FePd3Cu [Cmcm, No. 63], (100) face, 3.9 Å film
functional: r2SCAN+rVV10
surface energy: 2.09 J/m²

CaAuAs [P63mc], neutral As-on-Au antisite, 24-atom cell, from the pure elements
functional: DFT (LDA)
remark: doubtful: it includes the strain energy of another functional's geometry
defect formation energy: 1.45 eV

RbCuCl3 (rubidium copper trichloride) [I4/mcm, No. 140]
functional: DFT (PBEsol)
density of states within about 0.2 eV of the Fermi level: 0.192 states/eV per atom

Sc2IrAl [P4/mmm, No. 123], neutral Sc on the Al site (ScAl), 32-atom cell
functional: DFT (PBEsol)
density of states within about 0.4 eV of the Fermi level: 0.654 states/eV per atom